{"formula": "B_Ni in a-Ni50Ta50", "case": "mean value over the sites sampled", "xc": "PBEsol on r²SCAN geometries", "remark": "not checked against measurements; a learned potential made the glass; only 2 sites gave a value; sites were chosen for an easy hop of the host's atom", "defect-pair binding energy with a neighbouring V_Ni (positive: attractive, negative: repulsive) [eV]": 0.38, "migration barrier into a neighboring Ni vacancy [eV]": 1.40}
{"formula": "C", "sg": "Fd-3m", "case": "Ge on C's site next to interstitial C, charge +1, spin 1/2, about C1 symmetry", "xc": "PBEsol on HSE06 geometries", "sum of C atomic spin populations [electrons]": 0.99, "sum of Ge atomic spin populations [electrons]": 0.01}
{"formula": "w-AlN", "case": "complex formed by O at the N position and Zr at the Al position (O_N–Zr_Al), charge -1, spin 1/2, about Cs symmetry, nucleus: Al with 4 N at 1.85 to 1.89 Å, 3.32 Å from the atom with the most spin, mean of 2 alike", "xc": "PBEsol on HSE06 geometries", "remark": "the isotropic part lacks core polarization", "a_iso(²⁷Al) [MHz]": 25.3, "axial part b of the aluminum-27 hyperfine interaction (A∥ = A_iso + 2b) [MHz]": 1.36}
{"formula": "SiCl2I2* → SiCl2I* + I* on the Ni/Si-terminated NiSi(010) surface (lattice parameters b < a < c)", "xc": "RPBE//rev-vdW-DF2", "remark": "the reactant is unbound in this method, so this means little", "activation energy (Ea) relative to the adsorbed reactant state [eV]": 0.23}
{"formula": "O/Cl:Ge(100)-(2×1) (one Cl on every dimer atom, 6.3 O nm⁻²)", "case": "1.28 nm² surface cell", "xc": "r²SCAN+rVV10", "remark": "a rebuilt layer, which a real surface needn't reach; from a provisional projection", "baseline mean ICOHP per surviving Ge–Ge back bond, prior to modification, surface Ge that goes on to bond 1 added O [eV]": -5.17, "ICOHP_avg,after of retained Ge–Ge back bonds for surface Ge coordinated by 1 added O [eV]": -5.28}
{"formula": "gallium zinc oxide (amorphous, 1 Ga per 2 Zn)", "case": "O atom (neighbours Ga at 1.83 Å (which has 4 O), Zn at 1.93 Å (3 O), Zn at 2.05 Å (4 O); 3.37 Å from the defect) at an O vacancy with one H 2.9 Å away (charge 0; as H on metal; the missing O was bonded to 1 Ga and 3 Zn; the metals nearest to the vacant site are Zn at 1.7 Å, Zn at 1.9 Å, Ga at 3.4 Å, Zn at 3.4 Å and Ga at 3.6 Å)", "xc": "r²SCAN", "remark": "a learned potential made the glass; this form is never the stable one in HSE06", "s-channel spin population in the atom's projector augmented-wave sphere [electrons]": 0.004, "p-electron spin moment of the atom within its PAW sphere [electrons]": 0.029}
{"formula": "Cu on Ga's site with added H near the interface of amorphous HfO2 on amorphous InGaZnO4", "case": "3.1 Å into the amorphous InGaZnO4 from interface 1", "xc": "r²SCAN", "remark": "one site in one model; not checked against measurements", "E_reaction (passivation, H2 reservoir) at EF = E_midgap of amorphous InGaZnO4, negative for exothermic [eV]": -2.03}
{"formula": "uncovered (110) face of tungsten", "case": "surface W atom (bonded to 10 W, and to F and C of the adsorbate; 0.1 Å above the adsorbate-free surface's top heavy atom) beside reacted CF2 (split into CF (on W) and F (on W)), surface coverage 0.88 nm⁻²", "xc": "r²SCAN ΔSCF on r²SCAN+rVV10 geometries", "remark": "its lab check passed, but had no case like this; other products may be lower", "W 4f7/2 BE (vs. EF, one-point calibration to experiment) [eV]": 31.50, "XPS chemical shift of W 4f7/2 from the substrate component [eV]": 0.11, "W 4f7/2 initial-state shift vs. the substrate line [eV]": 0.34, "ΔBE_final(W 4f7/2) vs. substrate peak [eV]": -0.23}
{"formula": "periclase (MgO)", "case": "complex formed by N at the O position and an interstitial H atom (N_O–H_i), charge -1, spin 1/2, about Cs symmetry, nucleus: N with 6 Mg at 2.03 to 2.06 Å, part of the defect, 3.43 Å from the atom with the most spin", "xc": "r²SCAN on HSE06 geometries", "remark": "this charge is never the stable one; in a test radical the isotropic part was over 25% off the all-electron value", "isotropic part of the nitrogen-14 hyperfine tensor [MHz]": -0.41, "¹⁴N anisotropic hyperfine constant b (A∥ = a + 2b) [MHz]": 0.05}
{"formula": "indium gallium oxide (amorphous, 1 In per 2 Ga)", "case": "In atom (bonded to 5 O; 2.93 Å from the defect) at interstitial H (charge -1; as a hydroxyl; nearest metals Ga at 2.4 Å, Ga at 2.5 Å, Ga at 2.5 Å, In at 2.9 Å and Ga at 3.2 Å)", "xc": "r²SCAN", "remark": "not checked against measurements; a learned potential made the glass; metals trap two of the electrons, and in HSE06 such forms are almost never as stable as charge +1; without the cell's charged background, about 0.2 eV higher per unit of positive charge; with the core hole its sign may differ", "initial-state chemical shift of the In 1s binding energy from its mean in the defect-free film [eV]": 0.28, "In 1s binding energy shift in the initial-state approximation, relative to the same atom without the defect [eV]": -0.25}
{"formula": "uncovered (0001) face of cobalt", "case": "C atom (bonded to 2 H and 2 C) of intact adsorbed EtCOOH, surface coverage 1.19 nm⁻²", "xc": "r²SCAN+rVV10", "shortest C–H bond [Å]": 1.09, "d_max(C–H) [Å]": 1.10, "lower end of the C–C bond-length range [Å]": 1.49, "largest bond length d(C–C) [Å]": 1.52, "height h above the top non-H atom of the adsorbate-free slab [Å]": 4.0}
{"formula": "transition state of the gas-phase ligand exchange Pt(CH3)3Cp + AlCl3 → Pt(CH3)3Cl + AlCpCl2", "case": "step 1 of 2 on the singlet surface", "xc": "ωB97X-D3(BJ)", "length of the Pt–C bond that is cleaved in the reaction [Å]": 2.37, "Mayer bond order of the reaction's scissile Pt–C bond": 0.87, "length of the Al–Cl bond that is cleaved in the reaction [Å]": 2.12, "Mayer bond order of the reaction's scissile Al–Cl bond": 1.03, "separation of the platinum and chlorine atoms between which the reaction forms a bond [Å]": 3.33, "MBO(Pt–Cl) for the bond formed during the reaction": 0.13}
{"formula": "amorphous mixed oxide of indium, gallium and zinc in the atomic proportions 1:1:2", "case": "O atom (bonded to 2 In and 1 Ga; to 2 In, 1 Ga and 1 Zn without the defect; 3.36 Å from the defect) at an O vacancy with one H 4.8 Å away (charge -1; as H on metal; the missing O was bonded to 1 In and 2 Zn; the metals nearest to the vacant site are In at 1.4 Å, Zn at 2.0 Å, Zn at 2.5 Å, Zn at 3.1 Å and Zn at 3.3 Å)", "xc": "HSE06 on r²SCAN geometries", "remark": "such values missed their lab check; a learned potential made the glass; metals trap two of the electrons, and in HSE06 such forms are almost never as stable as charge +1", "¹⁷O quadrupole coupling C_Q (eQV_zz/h) [MHz]": 4.42}
{"formula": "AuAl2", "sg": "Fm-3m", "case": "Ca diffusion by exchange with a vacancy, Al-site substitutional–vacancy pair, vacancy also on the Al site", "xc": "PBEsol on r²SCAN geometries", "remark": "not checked against measurements; activation energies built on it missed their lab check", "barrier to long-range 3D migration [eV]": 1.20, "maximum saddle-point energy of the dopant-moving jumps, with the lowest dopant–vacancy pair as zero [eV]": 1.20}
{"formula": "InP:Sb (F-43m, N_Sb = 3.1×10²⁰ cm⁻³, 1.56% of P sites)", "case": "non-SOC calculation, ordered array of charge-neutral dopants, undoped r2SCAN+rVV10 cell parameters", "xc": "LAK on r²SCAN geometries", "remark": "not checked against measurements", "doped-to-undoped conduction band velocity ratio at the filling level for one electron per dopant, corrected for supercell band folding": 1, "unfolded conduction band (CB) weight at the Fermi level for an electron density equal to the dopant density [%]": 98, "Sb character of the conduction band at the Fermi level corresponding to one electron per dopant [%]": 0.3, "projection of the pristine host conduction band onto the atom the dopant replaces, at the Fermi energy assuming one electron per dopant [%]": 0.6}
{"formula": "4H-SiC", "case": "complex formed by Mg at the Si position and a Si monovacancy (Mg_Si–V_Si), both on k sites of Si, spin moment 0 μB in charge state 0 and 1 μB in charge state -1, metastable in charge state 0", "xc": "HSE06 + one-dimensional multiphonon theory", "remark": "the same atoms are lower as another defect; may be a broken-symmetry spin state; from an extrapolated curve; near or past the s-wave limit, so it only shows fast capture; depends on where the coupling is taken; such values missed their lab check badly, and real capture can be far faster", "direct multiphonon-emission cross section for valence-band hole capture at 300 K, q = -1 [cm²]": 1.2e-13, "direct multiphonon-emission cross section for valence-band hole capture at 150 K, q = -1 [cm²]": 2.1e-13, "direct multiphonon-emission cross section for valence-band hole capture at 450 K, q = -1 [cm²]": 1e-13, "nonradiative hole capture coefficient at 300 K, direct multiphonon emission, for a centre initially in charge state -1 [cm³/s]": 1.1e-06, "apparent activation energy Eσ for hole capture at charge -1, from the cross-section near 300 K [eV]": -0.02}